compound & symmetry & theory & result \\
\hline
Ca4GaSn & No. 123 & DFT (PBEsol) & lowest optical phonon at the zone centre (negative if imaginary) 74.56 cm⁻¹ \\
Mg2PbGeP4 & No. 82 & MACE-MPA-0 (machine-learned potential) & formation energy -0.19 eV/atom \\